DFT results

r2SCAN+D4 run on moissanite-6H (silicon carbide) finished: total-energy difference E − E_P3m1 = -0.25 meV/atom